First-principles data

formula  space group  system  method  remark  calculated band gap [eV]  experiment
CdHg3MgTe5  R3m  at 1.5 GPa  DFT-r2SCAN  -  0.21  -
Ti3Y5N8  R-3m  -  DFT (LDA)  -  0.00  -
scheelite-type WPbO4  I41/a  +0.5% uniaxial strain parallel to [001]  HSEsol  -  4.45  unstrained WPbO4 (scheelite, I41/a): band gap 3.9 eV
C3H7SbO2  P-1  -  HSE06+D3  -  4.77  -
Pt6Pd2Ru  Immm  -  AM05  -  0.00  -
AlNi2Nb  P4/mmm  -  LDA (VWN)+SOC  -  0.00  AlNi2Nb (Heusler, Fm-3m): band gap 0 eV (a metal, no gap)
Fe2BiSbO8  Immm  -  DFT-HSE06  -  0.42  -
PbFCl  -  ultrathin sheet  GW (G0W0@r2SCAN)  -  5.87  -
Pt7ZrCa2P3  I-4m2  -  HSEsol  -  0.00  -
CdZn3Ge4As6Sb2  P1  -  DFT-HSE06  -  0.65  -
AlAuF5  P4/n  -  HSE06+D3(BJ)  doubtful: a missing or small moment may come from starting with too little spin, or none  0.00  -
Ti2RuO6  P312  +1.5% equibiaxial strain in (0001), other strain components zero  DFT-HSE06  -  0.00  -